First-principles data

| compound | space group | method | result | experiment |
|---|---|---|---|---|
| Ag2HgSiSeS3 | Cm | G0W0@r2SCAN | onset of fast impact ionization (II) by conduction electrons in one-shot GW 6.93 eV; one-shot GW band gap adopted for the impact-ionization rate calculation 1.45 eV; onset energy of fast impact ionization for holes (G0W0) 4.9 eV; G0W0 quasiparticle lifetime of electrons 15 eV above the conduction band minimum 0.71 fs | - |
| Sc3InS6 | No. 146 | G0W0@r2SCAN | onset of fast impact ionization (II) by conduction electrons in one-shot GW 5.35 eV; one-shot GW band gap adopted for the impact-ionization rate calculation 2.74 eV; onset energy of fast impact ionization for holes (G0W0) 5.3 eV; G0W0 quasiparticle lifetime of electrons 15 eV above the conduction band minimum 0.47 fs | - |
| zinc-blende BeSe | No. 216 | G0W0@r2SCAN | onset of fast impact ionization (II) by conduction electrons in one-shot GW 9.14 eV; one-shot GW band gap adopted for the impact-ionization rate calculation 4.26 eV; onset energy of fast impact ionization for holes (G0W0) 12.5 eV; G0W0 quasiparticle lifetime of electrons 15 eV above the conduction band minimum 0.74 fs | band gap = 4.0 eV |
| SrCa2Si2As4 | No. 15 | G0W0@r2SCAN | onset of fast impact ionization (II) by conduction electrons in one-shot GW 5.47 eV; G0W0 quasiparticle lifetime of electrons 15 eV above the conduction band minimum 0.42 fs; one-shot GW band gap adopted for the impact-ionization rate calculation 1.88 eV | - |